Computed values

Crystal, Symmetry, Case, Functional, Remark, Result
"aqueous conversion of [Ba(C2H7O7P2)(H2O)6]⁺ (dodecahedral, singlet, ligand bound by 2 phosphoryl O, protonated at alcohol O and phosphoryl O ×3) to [Ba(C2H7O7P2)(H2O)5]⁺ (dodecahedral, singlet, ligand bound by 1 alcohol OH and 2 phosphoryl O, protonated at coordinated alcohol O and phosphoryl O ×3)", -, "balanced by liquid water; ligand, in any protonation state: 1-hydroxyethane-1,1-diphosphonate", PBE0-D3(BJ)/SMD//B3LYP-D4 with no outer waters, not checked against measurements, standard Gibbs energy change at 25 °C 1.6 kJ/mol
amorphous oxide of In and Ga in the atomic ratio 1:5, -, "O atom (bonded to 3 Ga; 2.27 Å from the defect) at an O vacancy with one H 2.9 Å away (charge -1; as H on metal; the missing O was bonded to 4 Ga; the metals nearest to the vacant site are Ga at 1.4 Å, Ga at 1.5 Å, Ga at 2.4 Å, Ga at 3.5 Å and Ga at 3.8 Å)", r²SCAN, "such values missed their lab check; a learned potential made the glass; metals trap two of the electrons, and in HSE06 such forms are almost never as stable as charge +1", quadrupole coupling C_Q of ¹⁷O 5.40 MHz; field-gradient asymmetry η 0.61
F-terminated m-HfO₂(-111) (18.3 F nm⁻²), -, "ligand transfer F* + SnCl4 → Cl* + SnFCl3, which hands Cl to a top Hf atom (originally bonded to 5 F and 3 O), A = 1.31 nm² per surface cell", RPBE//r2SCAN+rVV10, "r2SCAN+rVV10 missed its lab check on barriers; a higher saddle may lie on the way; a lower path may exist; a more strongly bound state lies off this path; the saddle may be that of another motion; the starting site has a lower form; the surface is metastable, as it has a lower form", "overall barrier (largest rise from any state to a later one, desorption included) 1.50 eV"
a 4-atom Zn cluster on monolayer 1T-HfS2, -, lowest heaped or upright form, r2SCAN+rVV10, -, shortest Zn-Zn distance within the cluster 2.37 Å; shortest distance to a surface S atom 2.40 Å; net Bader charge on the cluster 1.25 e; net Hirshfeld spin moment on the cluster 0.0 μB; adhesion energy against the free cluster frozen in this shape (positive if bound) 2.40 eV
gas-phase adduct of W(OH)₂Cl₄ with H₂O preceding protonolysis to W(OH)₃Cl₃ and HCl, -, spin singlet, r2SCAN-D4//ωB97X-D3(BJ), not checked against measurements, enthalpy at 298 K relative to the separated reactants -53.1 kJ/mol
SiO₂(101) (α-cristobalite) with a surface hydroxyl density of 4.9 nm⁻² in the form of single silanols, -, "etch step (*O)3Si(OH) + HCl(g) + H2O(g) → (*O)3SiCl + H2O(g) + H2O(g) (HCl replacing OH, with H2O as the proton's relay), A = 1.63 nm² per surface cell", r2SCAN+rVV10, not checked against measurements; a proton is already shared or passed in the adsorbed state, co-adsorption energy of both molecules before reaction (negative if bound) -1.40 eV
"Br adsorbed on clean Mo(211), coverage 2.1 nm⁻²", -, A = 0.97 nm² per surface cell, r2SCAN+rVV10, from a provisional projection; its electronic state is in doubt; r2SCAN+rVV10's magnetism here may be an artefact, mean ICOHP of the intact back bonds to Mo before the modification (surface Mo bonded to 1 Br of the added atoms) -2.58 eV; mean ICOHP of the intact back bonds to Mo after the modification (surface Mo bonded to 1 Br of the added atoms) -2.43 eV
a-SiCN:H with 21 at.% H (modeled as Si₄₆N₃₂C₂₆H₂₈), -, "reaction Si-H + HCl → Si-Cl + H2 of one molecule with one Si-H bond, at one 1.49 Å bond picked for a low transition state and for a low product, with the attacked Si bonded to 1 H, 2 N and 1 C, and the leaving H to 1 Si, with the molecule beside it, before it reacts", r2SCAN+rVV10, the glass is a bond-switching model, distance from the attacked Si to the leaving H 1.48 Å; distance from the attacked Si to the molecule's Cl 4.27 Å; distance from the molecule's Cl to the transferred H 1.33 Å; distance from the leaving H to the transferred H 3.61 Å
the reaction Hf(NH3)Cl4* → Hf(NH3)Cl3* + Cl* on Hf/N-terminated HfN(100), -, -, rev-vdW-DF2, this method puts whole depositions too far uphill, reaction energy (each species adsorbed separately) 0.76 eV
isolated Au adatom on strained Co(0001) (in-plane εxx = εyy = −1.5%), -, -, transition-state theory on r2SCAN+rVV10 with RPBE's prefactor, "not checked against measurements; only a scale, as the barrier is under 3 kT", rate per path of hopping in the easiest direction (100 °C) 7.5e+10 s⁻¹; rate per path of hopping in the easiest direction (250 °C) 1.5e+11 s⁻¹; rate per path of hopping in the easiest direction (400 °C) 2.3e+11 s⁻¹
the reaction SiH4* + F* → SiH3* + HF* on Si-terminated NbSi2(10-12) precovered with 16.3 F per nm², -, 1.53 nm² cell, RPBE//rev-vdW-DF2, "the layer has a lower arrangement that the search missed; the surface itself rearranges; the layer rearranges into a higher form than its reference, and a lower one may exist; may include a further rebuilding of the surface; only an estimate, as no saddle converged; it binds differently on the clean surface", "energy of the transition state less that on the clean surface, both relative to the gas 2.08 eV"
wurtzite GaN, P63mc, "Ca on Ga's site next to F on N's site, charge +1", r²SCAN, "such values missed their lab check, which had only other elements", initial-state Ga 2p binding-energy shift from the perfect crystal (mean over 3 atoms 2.6 Å from the defect's centre) 1.28 eV; initial-state Ga 2p binding-energy shift from the perfect crystal (mean over 2 atoms 3.5 Å from the defect's centre) 0.18 eV
"Mg-Hf co-doped h-BN-like AlN (16.7% Mg, 16.7% Hf of cation sites), constrained to be planar", -, "εxx = εyy = +3% referred to the wurtzite phase's (0001) plane, one SQS realization, Al₃₂Mg₈Hf₈N₄₈", HSE06 on r2SCAN+rVV10 geometries, not checked against measurements, highest filled level relative to the wurtzite film's (aligned at the anions) 0.57 eV; lowest empty level relative to the wurtzite film's (aligned at the anions) -0.55 eV
bare hexagonal La₂O₃(0001), -, "ordered monolayer of the carboxylic acid C11H5F17O2 (R-COOH → RCOO* + H*, R = 1H,1H,2H,2H-perfluorodecyl, H* on a surface anion), 2.99 molecules/nm², 2 per cell", r2SCAN+rVV10 on rev-vdW-DF2 geometries, not checked against measurements; includes a rearrangement of the surface, "reaction energy per molecule (from the uncoated surface and the gas, negative if favourable) -2.83 eV"
Al(CH₃)₃Cl adsorbate on Ni(111), -, -, RPBE//rev-vdW-DF2, the same calculation in rev-vdW-DF2 missed its lab check; a bond is so stretched that an adsorbate may be little more than its pieces, "formation energy (against Al(s), CH4(g), HCl(g) and H2(g)) 1.28 eV"
rhombohedral perovskite LaAlO₃, -, tantalum-on-lanthanum substitution (TaLa), HSE, -, "distance from the Ta atom to its nearest neighbour, O (charge -1) 2.12 Å; displacement of the Ta atom from the lattice site (charge -1) 0.90 Å"
dissociation of adsorbed HCHO into CH₂* and O* on Rh(111) bearing 1.3 hexafluoroacetylacetonate per nm², -, "1.57 nm² cell, hfac: hexafluoroacetylacetonate", harmonic transition-state theory on r2SCAN+rVV10//rev-vdW-DF2, the same calculation in rev-vdW-DF2 missed its lab check on clean surfaces' barriers; the slab's lower magnetic state isn't used, "log10 of the forward rate constant in s⁻¹ (200 °C) 1.5; log10 of the forward rate constant in s⁻¹ (300 °C) 3.6; log10 of the forward rate constant in s⁻¹ (400 °C) 5.1; log10 of the backward rate constant in s⁻¹ (300 °C, per site at unit coverages) -0.1"
amorphous In-Zn oxide (In:Zn = 1:1), -, "Zn atom (bonded to 4 O at 1.86 to 2.02 Å), defect-free, quenched sample 7", r2SCAN with semicore states, such values missed their lab check; a learned potential made the glass, quadrupole coupling C_Q of ⁶⁷Zn 25.7 MHz
Cu, Fm-3m, "brittle cleavage along a (100) sheet of Be solutes occupying Cu lattice sites, Γ_Be = 3.92 nm⁻² (1 per 4 primitive 2D cells), cell charge q = 0, cleaved between atomic planes spaced by 1.79 Å", r²SCAN, not checked against measurements, relaxed work of separation (both faces together) 3.52 J/m²
zinc-blende AlP, F-43m, iridium-on-aluminum substitution (IrAl), HSE, -, "distance from the Ir atom to its nearest neighbour, P (charge +2) 2.27 Å; displacement of the Ir atom from the lattice site (charge +2) 0.05 Å; distance from the Ir atom to its nearest neighbour, P (charge +1) 2.29 Å; displacement of the Ir atom from the lattice site (charge +1) 0.06 Å; distance from the Ir atom to its nearest neighbour, P (charge 0) 2.29 Å; displacement of the Ir atom from the lattice site (charge 0) 0.21 Å"
Al₄Sb₃As, P-43m, "lead-on-aluminum substitution (PbAl), ordered alloy", G0W0@r2SCAN + r2SCAN+rVV10 relaxation energies, "spin-orbit coupling matters here, and is left out; not converged with the cell's size; not checked against measurements", transition level above valence band (+1/0) 1.11 eV
amorphous oxide with a metal composition of In:Ga:Zn = 2:3:1, -, "O atom (of a hydroxyl; neighbours Ga at 2.18 Å (which has 5 O), In at 2.21 Å (6 O), In at 2.45 Å (4 O); H at 0.971 Å; 0.97 Å from the defect) at interstitial H (charge -1; as a hydroxyl; nearest metals Ga at 2.5 Å, In at 2.7 Å, Ga at 2.9 Å, In at 2.9 Å and Ga at 3.1 Å)", r²SCAN, "such values missed their lab check; a learned potential made the glass; metals trap two of the electrons, and in HSE06 such forms are almost never as stable as charge +1", quadrupole coupling C_Q of ¹⁷O -6.31 MHz; field-gradient asymmetry η 0.08
wurtzite AlN, -, "zirconium–zirconium complex (ZrAl–ZrAl), charge -1, spin 1/2, about Cs symmetry, nucleus: Al with 4 N at 1.80 to 1.92 Å, 3.2 Å from the atom with the most spin, mean of 2 alike", r2SCAN on HSE06 geometries, the isotropic part lacks core polarization, isotropic ²⁷Al hyperfine coupling a 23.8 MHz; axial ²⁷Al hyperfine coupling b (A∥ = a + 2b) 1.49 MHz
C, Fd-3m, "hydrogen–sulfur complex (Hᵢ–S(C)), minimum-energy configuration at every charge state", DD-r2SCAN, -, "lowest principal value of the elastic dipole (positive if it expands the crystal) (charge +1, Fermi level at the valence band top) 19.7 eV; middle principal value of the elastic dipole (positive if it expands the crystal) (charge +1, Fermi level at the valence band top) 33.8 eV; highest principal value of the elastic dipole (positive if it expands the crystal) (charge +1, Fermi level at the valence band top) 33.8 eV"
amorphous oxide with a metal composition of In:Ga:Zn = 3:1:2, -, "O atom (bonded to 3 In and 1 Zn; 3.78 Å from the defect) at an O vacancy (charge 0; the missing O was bonded to 3 In and 1 Ga; nearest metals In at 1.9 Å, In at 2.1 Å, In at 2.3 Å, Ga at 2.9 Å and Zn at 3.3 Å)", HSE06 on r2SCAN geometries, such values missed their lab check; a learned potential made the glass, quadrupole coupling C_Q of ¹⁷O 3.53 MHz
the aqueous reaction H2O + Al(OH)2(PH2)(H2O) → PH3 + Al(OH)3(H2O), -, "undissociated molecules at 1 mol/L in pure water, no explicit solvent", PBE0-D3(BJ)/SMD//B3LYP-D4, checked against only a few measurements, Gibbs energy of reaction at 25 °C -80.6 kJ/mol
diamond cubic Si, -, "chlorine–bismuth complex (Clᵢ–Bi(Si)), total magnetic moment 0 μB for q = +2 and 1 μB for q = +1", HSE, one charge is never the lowest (negative U); the pair isn't bound at some charges, mass-weighted displacement ΔQ between the charge states (+2/+1) 2.45 amu^½ Å; largest displacement of an atom between the charge states (+2/+1) 0.33 Å
"Li-Si co-doped h-BN-like GaN (2.08% Li, 4.17% Si of cation sites), constrained to be planar", -, "zero external stress, random alloy modelled by one Ga₄₅Si₂LiN₄₈ SQS", r2SCAN+rVV10, -, mean Bader charge of Ga 1.71 e; mean Bader charge of Si 3.12 e; mean Bader charge of Li 0.88 e; mean Bader charge of N -1.75 e
bare W(110) slab, -, "surface W atom (bonded to 10 W, and to N of the adsorbate; 0.1 Å above the adsorbate-free surface's top heavy atom) beside intact adsorbed trimethyl(pyrrolidino)silane, surface coverage 0.88 nm⁻²", r2SCAN on r2SCAN+rVV10 geometries, -, "Bader charge of W (ground state) 0.18 e; Bader charge of W (with the core hole, counting its charge) -0.39 e"
"GaSb:Si (F-43m, [Si] = 1.1×10²¹ cm⁻³, 6.25% of the Ga sublattice)", -, "neutral dopant repeated periodically, cell clamped at the dopant-free r2SCAN+rVV10 lattice, SO coupling ignored", TASK on r2SCAN geometries, the same calculation in HSE06 missed its lab check; the sampled k-points may miss some valleys, rise of the absorption edge (undoped host with as many electrons in jellium) 0.744 eV; optical effective mass (undoped host with as many electrons in jellium) 0.202 m_e; unscreened plasma energy (undoped host with as many electrons in jellium) 2.74 eV
"interstitial H near the Al₂O₃/GaAs(001) interface, the GaAs being As-terminated", -, "2.4 Å into the GaAs from interface 2, the lower As-terminated (001) face of GaAs against Al2O3, bonded to 1 As at charge +1, bonded to 1 Ga at charge -1, Fermi level at the VBM of GaAs, against H2 molecules", r²SCAN, one site in one model; not checked against measurements, formation energy (charge 0) 1.82 eV
amorphous oxide of Ga and Zn in the atomic ratio 1:2, -, "Zn atom (bonded to 5 O; 3.14 Å from the defect) at interstitial H (charge -1; as H on metal; nearest metals Zn at 1.6 Å, Zn at 1.7 Å, Zn at 2.3 Å, Zn at 2.5 Å and Ga at 2.9 Å)", r²SCAN, such values missed their lab check; a learned potential made the glass; usually not the lowest form at this charge, quadrupole coupling C_Q of ⁶⁷Zn 14.7 MHz; field-gradient asymmetry η 0.53